Computed values

- Mg₃CdHf₄Au₆ in No. 6: PET-OMat-S (machine-learned potential) volume 20.4 Å³ per atom
- HfCuSi in No. 194: DFT-r2SCAN density of states within about 0.2 eV of the Fermi level 0.342 states/eV per atom
- Ag₃SO₄F in No. 215, -3.6% biaxial strain in (001), no Poisson relaxation: HLE17 calculated band gap 2.69 eV
- In₇Te in No. 225, uniaxially strained by -1.5% along [110]: DFT-HSE06 (remark: doubtful: the k-mesh, or the interpolation on it, may be too coarse) volume 28.3 Å³ per atom
- Ta2Au in C2/m, on the lattice of V2Au: PET-OMat-S (machine-learned potential) bulk modulus 384 GPa
- lanthanum bismuthide in No. 123, external pressure of 6 GPa: DFT (LDA) density of states within about 0.2 eV of the Fermi level 0.482 states/eV per atom
- In2Ga3As3Sb2 in R3m, +1.5% uniaxial strain along [0001]: DFT-PBEsol energy relative to the unstrained cell 1.779 meV/atom, uniaxial stress, positive in tension 1.446 GPa
- Ag2HfSeO6 in R3: DFT-r2SCAN calculated band gap 0.61 eV
- Nb₅CoZn₄ in No. 123: DFT-PBEsol (remark: without LO-TO splitting) highest zone-center phonon 250 cm⁻¹
- HAlSeO₅ in No. 15, cell parameters taken from HAlSO₅: DFT-PBEsol (remark: doubtful) hole mass (harmonic mean over directions) 2.830 m_e
- RbKNaSb in No. 186: DFT-r2SCAN volume 39.5 Å³ per atom
- Hf3VNi4 in P4/mmm: DFT (LDA) density of states within about 0.2 eV of the Fermi level 1.098 states/eV per atom, largest spin moment on one atom 0.000 μB, spin polarisation near the Fermi level 4.95 %